DFT results

[r²SCAN] LaY2SnC (P4/mmm): La 5d projected DOS at the Fermi level (states/eV per La atom) = 0.66, La 4f projected DOS at the Fermi level (states/eV per La atom) = 0.064, Y 4d projected DOS at the Fermi level (states/eV per Y atom) = 0.67, Sn 5s projected DOS at the Fermi level (states/eV per Sn atom) = 0.012, Sn 5p projected DOS at the Fermi level (states/eV per Sn atom) = 0.062, C 2p projected DOS at the Fermi level (states/eV per C atom) = 0.075